vdW-DF3-opt1 run on stannite Cu2HgSnS4 finished: enthalpy of formation = -0.39 eV/atom
MS2 run on Y3GaO (space group Pm-3m) finished: enthalpy of formation = -1.50 eV/atom
GGA-PBEsol run on Na2LiAu3C6 (space group R32) finished: enthalpy of formation = 0.34 eV/atom
MACE-MPA-0 (machine-learned potential) run on BAl3N2As2 (space group Cm) finished: enthalpy of formation = -0.59 eV/atom
PET-OMat-S (machine-learned potential) run on SrMgAu2 (space group P4/mmm) finished: enthalpy of formation = -0.63 eV/atom
SevenNet-l3i5+D3(BJ) (machine-learned potential) run on CdGeTeO6 (space group P312) finished: enthalpy of formation = -1.35 eV/atom
MACE-MPA-0 (machine-learned potential) run on Rb2HOCl (space group P21/m) finished: enthalpy of formation = -1.67 eV/atom
r2SCAN+D3(BJ)-ATM run on Hg4SSeTe2 (space group I-42m) finished: enthalpy of formation = -0.20 eV/atom
vdW-DF3-opt2 run on Ba2SrIn2 (space group P-3m1) finished: enthalpy of formation = -0.36 eV/atom
SCAN+rVV10 run on Ba2SH2 (space group P-3m1) finished: enthalpy of formation = -1.36 eV/atom
GGA-PBEsol run on Fr2CuAgTiTe4 (space group C222) finished: enthalpy of formation = -0.68 eV/atom
r2SCAN+SOC run on Pd7Ga (space group Fm-3m) finished: enthalpy of formation = -0.25 eV/atom
r²SCAN run on In2Al3As3Sb2 (space group Imm2) finished: enthalpy of formation = -0.38 eV/atom
PET-OMat-S (machine-learned potential) run on NiZn2Si (space group I-4m2) finished: enthalpy of formation = -0.05 eV/atom
r²SCAN run on Hf2SnO6 (space group P-31m) (remark: doubtful: two programs disagree under PBEsol) finished: enthalpy of formation = -3.00 eV/atom
PET-OMAD-S (machine-learned potential) run on Cu2CdTiS2Se2 (space group C2) finished: enthalpy of formation = -0.63 eV/atom